Ta4TiC5 (No. 139) by r²SCAN => net magnetization 0.00 Bohr magnetons per atom
RhBe3 (P-3m1) by r²SCAN => net magnetization 0.00 Bohr magnetons per atom
Ni3ZnNaO5 (No. 2) by r²SCAN => net magnetization 0.00 Bohr magnetons per atom
Tl3Cu2Se3 (P3m1) by r²SCAN => net magnetization 0.00 Bohr magnetons per atom
NiGeSe (No. 14) by r²SCAN => net magnetization 0.00 Bohr magnetons per atom
TcBiO4 (No. 63) by r²SCAN => net magnetization 0.00 Bohr magnetons per atom
ordered Cs0.25Li0.75F (No. 190) by r²SCAN => net magnetization 0.00 Bohr magnetons per atom
Nb2GeB2 (No. 187) by r²SCAN => net magnetization 0.00 Bohr magnetons per atom
RhO2 (No. 205) by r²SCAN => net magnetization 0.26 Bohr magnetons per atom
GaInCu2S4 (No. 82) by r²SCAN => net magnetization 0.00 Bohr magnetons per atom
K3LuSi2O6(OH)2 (P-1) by GGA-PBEsol => net magnetization 0.00 Bohr magnetons per atom
Ba3ZrO5 (Immm) by r²SCAN => net magnetization 0.00 Bohr magnetons per atom